Calculated properties

| formula | space group | case | theory | low-frequency dielectric constant |
|---|---|---|---|---|
| cubic barium aluminum tantalate | Fm-3m | at 8 GPa | r²SCAN+D3(BJ)-ATM | 19.0 |